Calculated properties

| Formula | Symmetry | Theory | Result |
|---|---|---|---|
| K₂PtICl₃ | Amm2, No. 38 | r2SCAN+rVV10 | closest Pt–Cl contact distance 2.31 Å; closest Pt–I contact distance 2.58 Å; closest K–Cl contact distance 3.15 Å |
| Sr₂Pt₆Ge₃ | P-62m, No. 189 | r2SCAN | cell volume per atom 19.3 Å³ per atom |
| K₃BrF₂ | Immm, No. 71 | r2SCAN+rVV10 | energy separation between the two highest valence bands 0.26 eV |
| Cs3SbO4 | Pnma | r2SCAN+rVV10 | shear elastic modulus 12.2 GPa; Young modulus 32.4 GPa; Poisson's ratio ν 0.33; density 4.89 g/cm3; bulk modulus 31.4 GPa; AU 0.11 |
| LaAcCu₂Ge₂ | P-3m1, No. 164 | r2SCAN | cell volume per atom 23.0 Å³ per atom |
| Ca₄MgZn | F-43m, No. 216 | r2SCAN | DOS(EF) 0.81 per eV per atom |
| DyZnPO | R-3m, No. 166 | r2SCAN shifted to the HSE06 gap | RI at 589 nm (polarization ⊥ c) 2.99; refractive index nc at 589 nm 3.01 |
| KBiCl₆ | P1, No. 1 | r2SCAN+rVV10 | conduction-band effective mass 6.40 m_e |